First-principles data

With r2SCAN+rVV10, we obtain for Na9O18RhSi6 (R3) an E_form of -2.41 eV/atom.
Calculations on OTa4 (P2/c) with GGA-PBEsol yield an E_form of -0.77 eV/atom.